At the rigid-ion Morse (force field) level, ordered Ba$_{0.25}$Ca$_{0.75}$GeO$_{3}$ (space group Pm) (ε$_{biax}$ = -3.6% in the (100) plane) (remark: doubtful) shows an E$_{strain}$ of 41.61 meV/atom and an average in-plane stress (tensile positive) of -17.90 GPa. At the rigid-ion Morse (force field) level, Li8SnGeO8 (space group Amm2) (+4.5% shear strain between [010] and [001]) shows an E$_{strain}$ of 1.987 meV/atom and a shearing stress of 1.342 GPa. According to SevenNet-0 (machine-learned potential), In$_{2}$AgAu$_{3}$Sn$_{3}$ (space group P3m1) (sheared by +6.75% between the [11$\bar{2}$0] and [0001] axes) has an E$_{strain}$ of 1.851 meV/atom and a shearing stress of 0.384 GPa. At the PET-OMat-S (machine-learned potential) level, Cs$_{2}$InBiBr$_{6}$ (space group Fm$\bar{3}$m) (ε$_{biax}$ = +1% in the (001) plane) shows an E$_{strain}$ of 0.872 meV/atom and an average in-plane stress (tensile positive) of 0.313 GPa. According to GGA-PBEsol, Sr2Cu2ZrSe5 (space group C2/m) (+3% uniaxial strain along [010]) has an E$_{strain}$ of 5.921 meV/atom and a uniaxial stress (+ tensile, − compressive) of 2.848 GPa. At the PET-OMAD-S (machine-learned potential) level, IrPt$_{2}$PdSi$_{4}$ (space group Pm) (ε_[001] = -1.6%, uniaxial) shows an E$_{strain}$ of 2.184 meV/atom and a uniaxial stress (+ tensile, − compressive) of -2.932 GPa. At the EAM (force field) level, B19 TiAu (+1.5% uniaxial deformation along [010], cell otherwise fixed) shows an E$_{strain}$ of 1.875 meV/atom and a uniaxial stress (+ tensile, − compressive) of 2.178 GPa. According to MACE-MPA-0 (machine-learned potential), ordered Mg$_{0.25}$Cd$_{0.25}$Zn$_{0.5}$O (space group R3m) (ε_[0001] = +1%, uniaxial) has an E$_{strain}$ of 0.668 meV/atom and a uniaxial stress (+ tensile, − compressive) of 1.598 GPa.